Calculated properties

## gaseous RuBr4⁺, doublet, cation of: ruthenium tetrabromide
ωB97X-D3(BJ) results
Ru-Br distance (center to ligand): 2.250 Å
smallest Br-Ru-Br angle: 108 degrees
largest Br-Ru-Br angle: 110 degrees

## gaseous RuBr(CO)2, name: bromodicarbonylruthenium
ωB97X-D3(BJ) results
Ru-Br distance: 2.403 Å
shortest Ru-C distance (center to ligand): 1.824 Å
longest Ru-C distance (center to ligand): 1.877 Å
smallest Br-Ru-C angle: 111 degrees
largest Br-Ru-C angle: 162 degrees
C-Ru-C angle: 87 degrees

## gaseous RuBr2(CO)2, name: dibromodicarbonylruthenium
ωB97X-D3(BJ) results
Ru-Br distance (center to ligand): 2.404 Å
Ru-C distance (center to ligand): 1.813 Å
Br-Ru-Br angle: 155 degrees
Br-Ru-C angle: 99 degrees
C-Ru-C angle: 88 degrees

## gaseous RuBr(CO)2⁺, singlet, cation of: bromodicarbonylruthenium
ωB97X-D3(BJ) results
Ru-Br distance: 2.306 Å
Ru-C distance (center to ligand): 1.859 Å
Br-Ru-C angle: 96 degrees
C-Ru-C angle: 89 degrees

## gaseous RuBr2(CO)2⁻, doublet, anion of: dibromodicarbonylruthenium
ωB97X-D3(BJ) results
Ru-Br distance (center to ligand): 2.532 Å
Ru-C distance (center to ligand): 1.848 Å
Br-Ru-Br angle: 93 degrees
smallest Br-Ru-C angle: 88 degrees
largest Br-Ru-C angle: 180 degrees
C-Ru-C angle: 92 degrees

## gaseous RuBr4
PBE0-D3(BJ) results
Ru-Br distance (centre to ligand): 2.306 Å
intrinsic atomic orbital charge on the central Ru: 0.75 e
Bader charge on the central Ru: 0.98 e